Crystal  Symmetry  System  Theory  Remark  Directionally averaged hole effective mass (harmonic mean) [m₀]
CaIn₂SnO₆  R-3, no. 148  -  GGA-PBEsol  doubtful  1.776
Bi₄SiSe₈  F-43m, no. 216  -  r²SCAN  -  0.666
Cu₂Sc₂SiGeSe₈  C2, no. 5  -  GGA-PBEsol  doubtful  1.853
HfSSe  C2/m, no. 12  under 6 GPa  r²SCAN+D3(BJ)  -  0.378